Relaxed structures from a DFT study of these cases, among others:
- the reaction 1/2 Br2(g) → Br(surface) on initially bare Ru(10-10), after adsorbing 1.1 Br per nm²
- the reaction Br(g) → Br(surface) on initially bare Ru(10-10), after adsorbing 1.1 Br per nm²
- the reaction HBr(g) → Br(surface) + 1/2 H2(g) on initially bare Ru(10-10), after adsorbing 1.1 Br per nm²
- the removal of one surface atom as Ru(g) on initially bare Ru(10-10), after adsorbing 1.1 Br per nm²
- the removal of one surface atom as Ru(g) on bare Ru(10-10)
- the reaction 1/2 Br2(g) → Br(surface) on initially bare Ru(10-10), after adsorbing 2.2 Br per nm²
- the reaction Br(g) → Br(surface) on initially bare Ru(10-10), after adsorbing 2.2 Br per nm²
- the reaction HBr(g) → Br(surface) + 1/2 H2(g) on initially bare Ru(10-10), after adsorbing 2.2 Br per nm²

They can include metastable forms and reference structures, such as a clean host or a free molecule. Learned potentials proposed many of the starting structures, and made any amorphous part.

The starting surface (Ru64), relaxed in r2SCAN+rVV10 with the first 16 atoms held:
64
Lattice="10.788 0 0 0 8.5036 0 0 0 27" pbc="T T F"
Ru 0 1.063 2
Ru 2.697 1.063 2
Ru 5.394 1.063 2
Ru 8.091 1.063 2
Ru 0 5.315 2
Ru 2.697 5.315 2
Ru 5.394 5.315 2
Ru 8.091 5.315 2
Ru 1.349 3.189 2.779
Ru 4.045 3.189 2.779
Ru 6.742 3.189 2.779
Ru 9.44 3.189 2.779
Ru 1.349 7.441 2.779
Ru 4.045 7.441 2.779
Ru 6.742 7.441 2.779
Ru 9.44 7.441 2.779
Ru 1.349 1.063 4.27
Ru 4.045 1.063 4.27
Ru 6.742 1.063 4.27
Ru 9.44 1.063 4.27
Ru 1.349 5.315 4.27
Ru 4.045 5.315 4.27
Ru 6.742 5.315 4.27
Ru 9.44 5.315 4.27
Ru 0 3.189 5.046
Ru 2.697 3.189 5.046
Ru 5.394 3.189 5.046
Ru 8.091 3.189 5.046
Ru 0 7.441 5.046
Ru 2.697 7.441 5.046
Ru 5.394 7.441 5.046
Ru 8.091 7.441 5.046
Ru 0 1.063 6.651
Ru 2.697 1.063 6.65
Ru 5.394 1.063 6.651
Ru 8.091 1.063 6.65
Ru 0 5.314 6.651
Ru 2.697 5.314 6.65
Ru 5.394 5.315 6.65
Ru 8.091 5.315 6.65
Ru 1.349 3.189 7.421
Ru 4.045 3.189 7.421
Ru 6.743 3.189 7.421
Ru 9.44 3.189 7.421
Ru 1.349 7.441 7.421
Ru 4.045 7.441 7.421
Ru 6.743 7.441 7.421
Ru 9.44 7.441 7.421
Ru 1.348 1.063 8.958
Ru 4.045 1.063 8.958
Ru 6.742 1.063 8.958
Ru 9.44 1.063 8.958
Ru 1.348 5.315 8.958
Ru 4.045 5.315 8.958
Ru 6.742 5.314 8.958
Ru 9.439 5.315 8.958
Ru 0 3.188 9.638
Ru 2.697 3.189 9.638
Ru 5.394 3.188 9.638
Ru 8.091 3.189 9.638
Ru 0 7.44 9.638
Ru 2.697 7.44 9.638
Ru 5.394 7.44 9.638
Ru 8.091 7.441 9.638

The surface at one coverage (BrRu64), relaxed in r2SCAN+rVV10 with the first 16 atoms held:
65
Lattice="10.788 0 0 0 8.5036 0 0 0 27" pbc="T T F"
Ru 0 1.063 2
Ru 2.697 1.063 2
Ru 5.394 1.063 2
Ru 8.091 1.063 2
Ru 0 5.315 2
Ru 2.697 5.315 2
Ru 5.394 5.315 2
Ru 8.091 5.315 2
Ru 1.349 3.189 2.779
Ru 4.045 3.189 2.779
Ru 6.742 3.189 2.779
Ru 9.44 3.189 2.779
Ru 1.349 7.441 2.779
Ru 4.045 7.441 2.779
Ru 6.742 7.441 2.779
Ru 9.44 7.441 2.779
Ru 1.348 1.061 4.271
Ru 4.045 1.063 4.269
Ru 6.742 1.065 4.271
Ru 9.439 1.063 4.27
Ru 1.348 5.316 4.27
Ru 4.044 5.315 4.27
Ru 6.742 5.314 4.271
Ru 9.441 5.315 4.27
Ru 0 3.188 5.049
Ru 2.697 3.188 5.049
Ru 5.393 3.19 5.046
Ru 8.092 3.19 5.046
Ru 5.397 7.441 5.04
Ru 8.088 7.441 5.04
Ru 0.002 7.441 5.053
Ru 2.695 7.442 5.053
Ru 5.392 1.064 6.65
Ru 8.093 1.064 6.65
Ru 0 1.052 6.655
Ru 2.697 1.052 6.655
Ru -0.001 5.324 6.653
Ru 2.698 5.324 6.653
Ru 5.393 5.316 6.65
Ru 8.092 5.316 6.65
Ru 1.348 3.188 7.412
Ru 4.047 3.19 7.419
Ru 6.742 3.19 7.418
Ru 9.438 3.189 7.42
Ru 1.349 7.441 7.442
Ru 4.058 7.442 7.414
Ru 6.742 7.443 7.428
Ru 9.427 7.442 7.415
Ru 1.348 1.083 8.946
Ru 1.348 5.295 8.942
Ru 4.041 1.051 8.956
Ru 6.742 1.068 8.96
Ru 9.443 1.051 8.957
Ru 4.042 5.331 8.956
Ru 6.742 5.313 8.958
Ru 9.442 5.331 8.956
Ru 2.704 3.19 9.623
Ru 5.389 3.19 9.634
Ru 8.095 3.19 9.634
Ru 10.78 3.19 9.623
Ru 5.419 7.441 9.647
Ru 8.066 7.441 9.647
Ru 0.008 7.441 9.684
Ru 2.689 7.441 9.684
Br 1.348 7.42 11.827

The surface at one coverage (Br2Ru64, net moment 1.4 μB), relaxed in r2SCAN+rVV10 with the first 16 atoms held:
66
Lattice="10.788 0 0 0 8.5036 0 0 0 27" pbc="T T F"
Ru 0 1.063 2
Ru 2.697 1.063 2
Ru 5.394 1.063 2
Ru 8.091 1.063 2
Ru 0 5.315 2
Ru 2.697 5.315 2
Ru 5.394 5.315 2
Ru 8.091 5.315 2
Ru 1.349 3.189 2.779
Ru 4.045 3.189 2.779
Ru 6.742 3.189 2.779
Ru 9.44 3.189 2.779
Ru 1.349 7.441 2.779
Ru 4.045 7.441 2.779
Ru 6.742 7.441 2.779
Ru 9.44 7.441 2.779
Ru 1.349 1.064 4.269
Ru 4.045 1.062 4.269
Ru 6.742 1.062 4.269
Ru 9.44 1.064 4.269
Ru 1.349 5.314 4.269
Ru 4.045 5.316 4.269
Ru 6.742 5.316 4.269
Ru 9.44 5.313 4.269
Ru 5.398 3.189 5.041
Ru 8.086 3.189 5.039
Ru 8.096 7.441 5.039
Ru 10.784 7.441 5.041
Ru 0.004 3.189 5.053
Ru 2.695 3.189 5.055
Ru 2.699 7.441 5.055
Ru 5.39 7.441 5.053
Ru 0.002 1.073 6.653
Ru 2.697 1.063 6.655
Ru 5.393 1.053 6.653
Ru 8.091 1.063 6.651
Ru 0.002 5.304 6.653
Ru 2.697 5.315 6.655
Ru 5.393 5.325 6.653
Ru 8.091 5.315 6.651
Ru 1.348 3.189 7.443
Ru 4.058 3.189 7.403
Ru 6.744 3.189 7.427
Ru 9.427 3.189 7.413
Ru 1.336 7.441 7.403
Ru 4.046 7.441 7.443
Ru 6.755 7.441 7.413
Ru 9.438 7.441 7.427
Ru 1.352 1.027 8.938
Ru 4.042 1.098 8.938
Ru 4.042 5.279 8.938
Ru 1.352 5.35 8.938
Ru 6.738 1.046 8.956
Ru 9.444 1.08 8.956
Ru 6.738 5.332 8.956
Ru 9.444 5.297 8.956
Ru 5.425 3.189 9.636
Ru 8.064 3.189 9.643
Ru 8.118 7.441 9.643
Ru 10.757 7.441 9.636
Ru 0.013 3.189 9.682
Ru 2.686 3.189 9.674
Ru 2.708 7.441 9.674
Ru 5.382 7.441 9.682
Br 1.363 3.188 11.816
Br 4.031 7.441 11.816

The surface at one coverage (Br2Ru64), relaxed in r2SCAN+rVV10 with the first 16 atoms held:
66
Lattice="10.788 0 0 0 8.5036 0 0 0 27" pbc="T T F"
Ru 0 1.063 2
Ru 2.697 1.063 2
Ru 5.394 1.063 2
Ru 8.091 1.063 2
Ru 0 5.315 2
Ru 2.697 5.315 2
Ru 5.394 5.315 2
Ru 8.091 5.315 2
Ru 1.349 3.189 2.779
Ru 4.045 3.189 2.779
Ru 6.742 3.189 2.779
Ru 9.44 3.189 2.779
Ru 1.349 7.441 2.779
Ru 4.045 7.441 2.779
Ru 6.742 7.441 2.779
Ru 9.44 7.441 2.779
Ru 1.349 1.063 4.27
Ru 4.047 1.063 4.268
Ru 6.742 1.063 4.27
Ru 9.438 1.063 4.268
Ru 1.349 5.315 4.27
Ru 4.047 5.315 4.268
Ru 6.742 5.315 4.27
Ru 9.438 5.315 4.268
Ru 0.001 3.189 5.04
Ru 2.696 3.189 5.04
Ru 0.001 7.441 5.04
Ru 2.696 7.441 5.04
Ru 5.396 3.189 5.056
Ru 8.089 3.189 5.056
Ru 5.396 7.441 5.056
Ru 8.089 7.441 5.056
Ru 2.699 1.063 6.65
Ru 5.394 1.063 6.656
Ru 8.091 1.063 6.656
Ru 10.786 1.063 6.65
Ru 2.699 5.315 6.65
Ru 5.394 5.315 6.656
Ru 8.091 5.315 6.656
Ru 10.786 5.315 6.65
Ru 1.349 3.189 7.43
Ru 4.031 3.189 7.414
Ru 6.742 3.189 7.433
Ru 9.454 3.189 7.414
Ru 1.349 7.441 7.43
Ru 4.031 7.441 7.414
Ru 6.742 7.441 7.433
Ru 9.454 7.441 7.414
Ru 6.742 1.063 8.926
Ru 6.742 5.315 8.926
Ru 1.348 1.063 8.958
Ru 4.051 1.063 8.951
Ru 9.434 1.063 8.951
Ru 1.349 5.315 8.958
Ru 4.051 5.315 8.951
Ru 9.434 5.315 8.951
Ru 0.019 3.189 9.644
Ru 2.678 3.189 9.644
Ru 0.019 7.441 9.644
Ru 2.678 7.441 9.644
Ru 5.401 3.189 9.674
Ru 8.084 3.188 9.674
Ru 5.401 7.441 9.674
Ru 8.084 7.44 9.674
Br 6.742 3.188 11.81
Br 6.742 7.44 11.81

The surface at one coverage (Br4Ru64, net moment 0.3 μB), relaxed in r2SCAN+rVV10 with the first 16 atoms held:
68
Lattice="10.788 0 0 0 8.5036 0 0 0 27" pbc="T T F"
Ru 0 1.063 2
Ru 2.697 1.063 2
Ru 5.394 1.063 2
Ru 8.091 1.063 2
Ru 0 5.315 2
Ru 2.697 5.315 2
Ru 5.394 5.315 2
Ru 8.091 5.315 2
Ru 1.349 3.189 2.779
Ru 4.045 3.189 2.779
Ru 6.742 3.189 2.779
Ru 9.44 3.189 2.779
Ru 1.349 7.441 2.779
Ru 4.045 7.441 2.779
Ru 6.742 7.441 2.779
Ru 9.44 7.441 2.779
Ru 1.349 1.062 4.267
Ru 4.045 1.064 4.268
Ru 6.743 1.061 4.268
Ru 9.44 1.064 4.267
Ru 1.348 5.316 4.268
Ru 4.046 5.313 4.269
Ru 6.742 5.316 4.269
Ru 9.44 5.313 4.268
Ru 0.008 3.189 5.047
Ru 2.688 3.189 5.046
Ru 5.402 3.189 5.046
Ru 8.082 3.189 5.045
Ru 2.705 7.441 5.045
Ru 5.386 7.441 5.046
Ru 8.1 7.441 5.046
Ru 10.78 7.441 5.047
Ru 0 1.063 6.655
Ru 2.697 1.063 6.654
Ru 5.394 1.063 6.654
Ru 8.091 1.062 6.654
Ru 0 5.315 6.655
Ru 2.697 5.314 6.654
Ru 5.394 5.315 6.654
Ru 8.091 5.315 6.654
Ru 1.346 3.19 7.447
Ru 4.045 3.19 7.398
Ru 6.741 3.19 7.446
Ru 9.438 3.19 7.399
Ru 1.35 7.439 7.399
Ru 4.047 7.44 7.446
Ru 6.743 7.439 7.398
Ru 9.442 7.439 7.447
Ru 1.349 1.018 8.933
Ru 6.743 1.017 8.934
Ru 4.045 1.109 8.934
Ru 9.439 1.107 8.933
Ru 4.045 5.267 8.938
Ru 9.439 5.269 8.937
Ru 1.349 5.361 8.937
Ru 6.743 5.362 8.938
Ru 0.019 3.189 9.679
Ru 2.668 3.189 9.679
Ru 5.415 3.189 9.678
Ru 8.063 3.189 9.679
Ru 2.724 7.44 9.679
Ru 5.373 7.441 9.678
Ru 8.119 7.44 9.679
Ru 10.768 7.44 9.679
Br 1.344 3.134 11.813
Br 6.74 3.133 11.815
Br 4.048 7.5 11.815
Br 9.444 7.497 11.814

The surface at one coverage (Br4Ru64), relaxed in r2SCAN+rVV10 with the first 16 atoms held:
68
Lattice="10.788 0 0 0 8.5036 0 0 0 27" pbc="T T F"
Ru 0 1.063 2
Ru 2.697 1.063 2
Ru 5.394 1.063 2
Ru 8.091 1.063 2
Ru 0 5.315 2
Ru 2.697 5.315 2
Ru 5.394 5.315 2
Ru 8.091 5.315 2
Ru 1.349 3.189 2.779
Ru 4.045 3.189 2.779
Ru 6.742 3.189 2.779
Ru 9.44 3.189 2.779
Ru 1.349 7.441 2.779
Ru 4.045 7.441 2.779
Ru 6.742 7.441 2.779
Ru 9.44 7.441 2.779
Ru 1.348 1.063 4.269
Ru 4.046 1.063 4.264
Ru 6.742 1.063 4.269
Ru 9.44 1.063 4.264
Ru 1.348 5.315 4.269
Ru 4.045 5.315 4.264
Ru 6.742 5.315 4.269
Ru 9.44 5.315 4.264
Ru 0.004 3.189 5.046
Ru 2.692 3.189 5.046
Ru 5.399 3.189 5.046
Ru 8.087 3.189 5.046
Ru 0.005 7.441 5.046
Ru 2.693 7.441 5.046
Ru 5.399 7.441 5.046
Ru 8.086 7.441 5.046
Ru -0.001 1.063 6.653
Ru 2.698 1.063 6.653
Ru 5.394 1.063 6.653
Ru 8.092 1.062 6.653
Ru -0.001 5.315 6.653
Ru 2.698 5.315 6.653
Ru 5.394 5.315 6.653
Ru 8.092 5.314 6.653
Ru 1.349 3.189 7.438
Ru 4.046 3.189 7.405
Ru 6.743 3.189 7.438
Ru 9.44 3.189 7.406
Ru 1.349 7.441 7.437
Ru 4.046 7.441 7.406
Ru 6.743 7.441 7.437
Ru 9.44 7.441 7.405
Ru 1.348 1.063 8.923
Ru 4.046 1.063 8.938
Ru 6.742 1.063 8.923
Ru 9.44 1.063 8.938
Ru 1.349 5.315 8.923
Ru 4.046 5.314 8.938
Ru 6.743 5.315 8.923
Ru 9.44 5.316 8.938
Ru 0.017 3.189 9.674
Ru 2.68 3.189 9.675
Ru 5.411 3.19 9.675
Ru 8.075 3.188 9.674
Ru 0.017 7.441 9.675
Ru 2.681 7.441 9.675
Ru 5.411 7.441 9.675
Ru 8.075 7.44 9.675
Br 1.349 3.19 11.81
Br 6.743 3.188 11.81
Br 1.348 7.442 11.81
Br 6.743 7.441 11.81

The surface at one coverage (Br6Ru64), relaxed in r2SCAN+rVV10 with the first 16 atoms held:
70
Lattice="10.788 0 0 0 8.5036 0 0 0 27" pbc="T T F"
Ru 0 1.063 2
Ru 2.697 1.063 2
Ru 5.394 1.063 2
Ru 8.091 1.063 2
Ru 0 5.315 2
Ru 2.697 5.315 2
Ru 5.394 5.315 2
Ru 8.091 5.315 2
Ru 1.349 3.189 2.779
Ru 4.045 3.189 2.779
Ru 6.742 3.189 2.779
Ru 9.44 3.189 2.779
Ru 1.349 7.441 2.779
Ru 4.045 7.441 2.779
Ru 6.742 7.441 2.779
Ru 9.44 7.441 2.779
Ru 1.349 1.063 4.25
Ru 1.349 5.315 4.25
Ru 4.05 1.063 4.268
Ru 6.743 1.063 4.272
Ru 9.435 1.063 4.268
Ru 4.05 5.315 4.268
Ru 6.743 5.315 4.272
Ru 9.435 5.315 4.268
Ru 2.7 3.189 5.056
Ru 5.4 3.189 5.054
Ru 8.085 3.189 5.054
Ru 10.785 3.189 5.056
Ru 2.7 7.441 5.056
Ru 5.4 7.441 5.054
Ru 8.085 7.441 5.054
Ru 10.785 7.441 5.056
Ru 2.702 1.062 6.646
Ru 10.783 1.063 6.646
Ru 2.702 5.314 6.646
Ru 10.783 5.314 6.646
Ru 5.401 1.063 6.661
Ru 8.084 1.063 6.661
Ru 5.401 5.315 6.661
Ru 8.084 5.315 6.661
Ru 1.349 3.189 7.41
Ru 4.044 3.189 7.439
Ru 6.742 3.189 7.417
Ru 9.441 3.189 7.439
Ru 1.349 7.441 7.41
Ru 4.044 7.441 7.439
Ru 6.742 7.441 7.417
Ru 9.441 7.441 7.439
Ru 1.348 1.062 8.906
Ru 4.022 1.063 8.936
Ru 6.742 1.063 8.885
Ru 9.463 1.063 8.936
Ru 1.349 5.314 8.906
Ru 4.022 5.315 8.936
Ru 6.742 5.314 8.885
Ru 9.463 5.315 8.936
Ru 0.054 3.191 9.648
Ru 2.643 3.191 9.648
Ru 0.054 7.442 9.648
Ru 2.643 7.442 9.648
Ru 5.373 3.187 9.763
Ru 8.112 3.187 9.763
Ru 5.373 7.439 9.763
Ru 8.112 7.439 9.763
Br 4.929 1.059 11.337
Br 8.555 1.058 11.337
Br 4.93 5.31 11.337
Br 8.555 5.311 11.337
Br 1.349 3.149 11.83
Br 1.349 7.401 11.83

The surface at one coverage (Br8Ru64), relaxed in r2SCAN+rVV10 with the first 16 atoms held:
72
Lattice="10.788 0 0 0 8.5036 0 0 0 27" pbc="T T F"
Ru 0 1.063 2
Ru 2.697 1.063 2
Ru 5.394 1.063 2
Ru 8.091 1.063 2
Ru 0 5.315 2
Ru 2.697 5.315 2
Ru 5.394 5.315 2
Ru 8.091 5.315 2
Ru 1.349 3.189 2.779
Ru 4.045 3.189 2.779
Ru 6.742 3.189 2.779
Ru 9.44 3.189 2.779
Ru 1.349 7.441 2.779
Ru 4.045 7.441 2.779
Ru 6.742 7.441 2.779
Ru 9.44 7.441 2.779
Ru 1.348 1.063 4.263
Ru 4.045 1.062 4.262
Ru 6.742 1.063 4.262
Ru 9.44 1.062 4.262
Ru 1.348 5.315 4.262
Ru 4.045 5.314 4.262
Ru 6.742 5.315 4.262
Ru 9.44 5.314 4.262
Ru 0 3.189 5.051
Ru 2.697 3.189 5.051
Ru 5.394 3.189 5.051
Ru 8.091 3.189 5.051
Ru 0 7.441 5.051
Ru 2.697 7.441 5.051
Ru 5.394 7.441 5.051
Ru 8.091 7.441 5.051
Ru 0 1.063 6.658
Ru 2.697 1.063 6.658
Ru 5.394 1.063 6.658
Ru 8.091 1.063 6.658
Ru 0 5.315 6.658
Ru 2.697 5.315 6.658
Ru 5.394 5.315 6.658
Ru 8.091 5.315 6.658
Ru 1.348 3.195 7.413
Ru 4.045 3.183 7.413
Ru 6.742 3.195 7.413
Ru 9.439 3.183 7.413
Ru 1.348 7.447 7.413
Ru 4.045 7.434 7.413
Ru 6.742 7.447 7.413
Ru 9.439 7.434 7.413
Ru 1.348 1.075 8.936
Ru 4.045 1.051 8.936
Ru 6.742 1.075 8.936
Ru 9.439 1.051 8.936
Ru 1.348 5.327 8.936
Ru 4.045 5.303 8.936
Ru 6.742 5.327 8.936
Ru 9.44 5.303 8.936
Ru 0 3.189 9.694
Ru 2.697 3.189 9.694
Ru 5.394 3.189 9.694
Ru 8.091 3.189 9.694
Ru 0 7.441 9.694
Ru 2.697 7.441 9.694
Ru 5.394 7.441 9.694
Ru 8.091 7.441 9.694
Br 4.045 0.106 11.516
Br 9.439 0.105 11.517
Br 1.348 2.016 11.513
Br 6.743 2.017 11.513
Br 4.045 4.357 11.517
Br 9.44 4.358 11.516
Br 1.349 6.268 11.514
Br 6.742 6.268 11.513

The surface at one coverage (Br12Ru64, net moment 1.7 μB), relaxed in r2SCAN+rVV10 with the first 16 atoms held:
76
Lattice="10.788 0 0 0 8.5036 0 0 0 27" pbc="T T F"
Ru 0 1.063 2
Ru 2.697 1.063 2
Ru 5.394 1.063 2
Ru 8.091 1.063 2
Ru 0 5.315 2
Ru 2.697 5.315 2
Ru 5.394 5.315 2
Ru 8.091 5.315 2
Ru 1.349 3.189 2.779
Ru 4.045 3.189 2.779
Ru 6.742 3.189 2.779
Ru 9.44 3.189 2.779
Ru 1.349 7.441 2.779
Ru 4.045 7.441 2.779
Ru 6.742 7.441 2.779
Ru 9.44 7.441 2.779
Ru 1.346 1.06 4.266
Ru 4.048 1.062 4.262
Ru 6.738 1.064 4.256
Ru 9.44 1.063 4.263
Ru 1.346 5.315 4.257
Ru 4.047 5.316 4.261
Ru 6.742 5.314 4.256
Ru 9.442 5.316 4.257
Ru 8.089 3.188 5.032
Ru 2.696 7.44 5.048
Ru 8.088 7.44 5.046
Ru 0.008 3.189 5.067
Ru 2.698 3.188 5.055
Ru 5.384 3.188 5.067
Ru 0.004 7.438 5.055
Ru 5.393 7.441 5.053
Ru 8.088 1.051 6.638
Ru 8.098 5.323 6.643
Ru 2.7 1.065 6.668
Ru 5.39 1.061 6.658
Ru 10.786 1.067 6.658
Ru -0.001 5.314 6.663
Ru 2.698 5.312 6.664
Ru 5.396 5.315 6.657
Ru 1.353 3.179 7.402
Ru 4.039 3.194 7.418
Ru 6.748 3.193 7.392
Ru 9.429 3.194 7.394
Ru 1.353 7.432 7.441
Ru 4.046 7.448 7.436
Ru 6.738 7.431 7.428
Ru 9.441 7.447 7.418
Ru 6.755 1.045 8.898
Ru 1.38 1.054 8.908
Ru 4.018 1.085 8.942
Ru 9.41 1.062 8.936
Ru 1.396 5.274 8.921
Ru 4.025 5.34 8.896
Ru 6.75 5.308 8.935
Ru 9.441 5.33 8.928
Ru 5.442 3.138 9.679
Ru 8.088 3.174 9.655
Ru 10.735 3.191 9.658
Ru 2.696 7.448 9.704
Ru 0.004 7.451 9.69
Ru 5.406 7.482 9.738
Ru 8.091 7.47 9.706
Br 1.393 4.273 11.301
Br 6.763 4.497 11.342
Br 3.996 6.051 11.332
Br 1.366 0.266 11.383
Br 9.398 1.997 11.46
Br 4.089 2.096 11.478
Br 9.486 6.258 11.475
Br 6.624 8.329 11.846
Ru 5.205 1.17 13.791
Br 7.113 2.724 13.908
Br 3.435 7.967 13.889
Br 3.836 2.722 14.944
Br 6.284 8.456 15.538

The surface at one coverage (Br16Ru64), relaxed in r2SCAN+rVV10 with the first 16 atoms held:
80
Lattice="10.788 0 0 0 8.5036 0 0 0 27" pbc="T T F"
Ru 0 1.063 2
Ru 2.697 1.063 2
Ru 5.394 1.063 2
Ru 8.091 1.063 2
Ru 0 5.315 2
Ru 2.697 5.315 2
Ru 5.394 5.315 2
Ru 8.091 5.315 2
Ru 1.349 3.189 2.779
Ru 4.045 3.189 2.779
Ru 6.742 3.189 2.779
Ru 9.44 3.189 2.779
Ru 1.349 7.441 2.779
Ru 4.045 7.441 2.779
Ru 6.742 7.441 2.779
Ru 9.44 7.441 2.779
Ru 1.352 1.061 4.256
Ru 4.043 1.065 4.255
Ru 6.746 1.065 4.259
Ru 9.434 1.061 4.259
Ru 1.352 5.317 4.259
Ru 4.04 5.313 4.259
Ru 6.746 5.312 4.256
Ru 9.437 5.317 4.255
Ru 0 3.189 5.047
Ru 5.394 3.189 5.035
Ru 0 7.441 5.035
Ru 5.394 7.441 5.047
Ru 2.691 3.188 5.07
Ru 8.096 3.189 5.073
Ru 2.702 7.441 5.073
Ru 8.085 7.439 5.071
Ru 0.002 1.07 6.652
Ru 2.698 1.061 6.658
Ru 5.394 1.055 6.652
Ru 8.093 1.061 6.668
Ru 0 5.307 6.652
Ru 2.699 5.313 6.668
Ru 5.396 5.321 6.652
Ru 8.092 5.313 6.658
Ru 1.343 3.194 7.402
Ru 4.059 3.184 7.411
Ru 6.734 3.196 7.421
Ru 9.447 3.183 7.398
Ru 1.34 7.448 7.421
Ru 4.053 7.435 7.398
Ru 6.737 7.446 7.402
Ru 9.453 7.436 7.411
Ru 4.089 1.027 8.909
Ru 1.304 1.095 8.912
Ru 6.705 1.066 8.913
Ru 9.479 1.064 8.908
Ru 1.312 5.318 8.912
Ru 4.084 5.316 8.908
Ru 6.699 5.346 8.912
Ru 9.483 5.279 8.909
Ru 2.723 3.187 9.66
Ru 5.387 3.178 9.678
Ru 8.065 3.19 9.676
Ru 2.671 7.442 9.676
Ru 8.117 7.439 9.661
Ru 10.781 7.43 9.678
Br 1.346 2.009 11.277
Br 9.549 4.247 11.317
Br 6.74 6.261 11.277
Br 4.154 8.498 11.319
Br 9.458 0.22 11.374
Br 6.724 1.934 11.42
Br 4.064 4.471 11.374
Br 1.33 6.186 11.42
Ru 3.713 0.113 14.135
Br 3.476 2.522 14.129
Ru 9.107 4.365 14.132
Br 8.87 6.774 14.129
Br 9.301 1.96 14.301
Br 6.717 4.122 14.275
Br 3.907 6.213 14.305
Br 1.323 8.374 14.276
Br 6.034 0.352 14.707
Br 0.639 4.602 14.704
